r2SCAN predicts that AlHoO3 perovskite has an incompressibility of 216 GPa.
r2SCAN predicts that cubic NTi3Zr [Pm-3m] has a real relative permittivity (n² − k²) at 633 nm of 2.1 and an imaginary part of the dielectric constant at a wavelength of 633 nm of 23.
r²SCAN+rVV10 predicts that orthorhombic Ba3Pd2Sb3 [Cmcm] has an electronic DOS at the Fermi energy of 0.22 per eV per atom.
r2SCAN gives monoclinic C3Cr2Er2 [C2/m] an incompressibility of 162 GPa.
r²SCAN+U shifted to the HSE06 gap gives orthorhombic Ba2CoO4 [Cmcm] a RI (long-wavelength limit) of 1.92, a high-frequency dielectric constant ε∞ of 3.67, a refractive index at 589 nm of 1.99, a static electronic birefringence of 0.045, a birefringence at a wavelength of 589 nm of 0.055 and an Abbe no. of 14.
r2SCAN predicts that monoclinic Ba2CuPd6Si [C2/m] has an unscreened Drude ħω_p of 3.29 eV, an unscreened plasma energy (minimum over polarisation directions) of 2.97 eV, a total solar absorptance of an opaque surface of 49 %, a fraction of daylight transmitted by a 10-nm-thick film of 25 %, a hyperbolic window width of 0.00 eV and a mean interband ε″ (800–2500 nm) of 19.
r2SCAN gives tetragonal B2Nb [I41/amd] an incompressibility of 301 GPa.
r²SCAN+rVV10 predicts that the 189Os Mössbauer spectrum of monoclinic Cl7OsTl3 [Cm] has a δ(Os) relative to the ¹⁸⁹Ir source of 1.05 mm/s.
r²SCAN shifted to the HSE06 gap gives K3TiO3(NH2) [P-1] a RI (long-wavelength limit) of 1.69, a high-frequency dielectric constant ε∞ of 2.85, a refractive index at 589 nm of 1.71, a static electronic birefringence of 0.066, a birefringence at a wavelength of 589 nm of 0.071 and an Abbe no. of 37.
r²SCAN+rVV10 shifted to the HSE06 gap gives Hg2IrBr8 [C2/m] a theoretical onset energy in excess of the band gap Eg of 0.07 eV, an E_onset (direct absorption, α = 10/μm) of 0.95 eV, an absorption coefficient at 589 nm from direct transitions of 3.1 per μm and a photovoltaic efficiency limit of a 0.5 μm film from direct optical transitions of 26.8 %.
r2SCAN gives the 119Sn Mössbauer spectrum of stannite-type Cu2MnS4Sn an isomeric shift of Sn referred to CaSnO3 or SnO2 of 1.63 mm/s, a quadrupolar splitting for Sn of -0.01 mm/s, a Vzz(Sn) of 0.085 ×10²¹ V/m² and a ηQ(Sn) of 0.82.
r2SCAN gives Sr3YAg4 [P4/mmm] a Vzz(Y) of 4.34 ×10²¹ V/m² and a ηQ(Y) of 0.00.